DFT results

HSE06 predicts that the C–As complex (C_i–As_Si) in 4H-SiC (space group P6_3mc) (4H polytype, charge 0, spin 1/2, on the hexagonal site of Si, about Cs symmetry, nucleus: Si with 5 C at 1.85 to 2.16 Å, 2.16 Å from the atom with the most spin, mean of 2 alike) (remark: the isotropic part lacks core polarization) has a ²⁹Si Fermi contact term of -36.9 MHz and an A_dip(²⁹Si) (A∥ = A_iso + 2A_dip) of -2.89 MHz.
r²SCAN on HSE06 geometries gives the Fe–Zn complex (Fe_i–Zn_Si) in c-Si (charge -1, spin 3/2, about C3v symmetry, nucleus: Si with 4 Si at 2.35 to 2.36 Å, 4.61 Å from the atom with the most spin, mean of 3 alike) (remark: the isotropic part lacks core polarization) a ²⁹Si Fermi contact term of -2.36 MHz and an A_dip(²⁹Si) (A∥ = A_iso + 2A_dip) of -0.39 MHz.